DFT results

RbIrS2 (R3m) by r2SCAN+D3(BJ)-ATM → effective mass of electrons 0.44 m₀
LiLuOS (P4/nmm) by r2SCAN meta-GGA → mean atomic volume 15 Å³/atom